DFT results

[PBEsol on rescaled r2SCAN geometries] Ti (P63/mmc), interstitial S, under 1 bar of S2, if no compound forms (remark: not checked against measurements; beyond the dilute limit, so only a formal value): log10 of the sulfur solubility (atoms per host atom) at 100 °C = 31.4, log10 of the sulfur solubility (atoms per host atom) at 400 °C = 15.1, log10 of the sulfur solubility (atoms per host atom) at 800 °C = 7.6